IO6PbY (P-31c)
functional: DFT-HSE06
computed band gap: 3.30 eV

N2Nd4Te3 (Pnma)
functional: DFT-HSE06
remark: 4f levels left out
computed band gap: 1.36 eV